Computed values

Cl⁻ production by DEA to gas-phase TiCl$_4$(PH$_3$) with TiCl$_3$(PH$_3$) as the neutral fragment
functional: ωB97M-V//ωB97X-D3(BJ)
remark: not checked against measurements
thermochemical threshold at 0 K: -0.54 eV

gas-phase dissociative ionization e⁻ + BCl(NMe2) → BCl + NMe2⁺ + 2 e⁻
functional: ωB97M-V//ωB97X-D3(BJ)
remark: not checked against measurements; a ground state's spin is unsure; the ion is taken intact, though it has a lower isomer
thermochemical threshold at 0 K: 12.38 eV